| Crystal | Space group | System | Method | Remark | Lattice thermal conductivity in its best direction at 300 K by the Boltzmann equation in PBEsol [W/(m K)] | Mean lattice thermal conductivity with one isotope of each element at 300 K by the Boltzmann equation in PBEsol [W/(m K)] | Lattice thermal conductivity along a at 300 K by the Boltzmann equation in PBEsol [W/(m K)] | Lattice thermal conductivity along b at 300 K by the Boltzmann equation in PBEsol [W/(m K)] | Lattice thermal conductivity along c at 300 K by the Boltzmann equation in PBEsol [W/(m K)] |
|---|---|---|---|---|---|---|---|---|---|
| Cr1 La1 O6 Te1 | P-31c | temperature: 300 | GGA-PBEsol | without scattering by spins | 7.17 | 6.60 | 7.17 | 7.17 | 5.35 |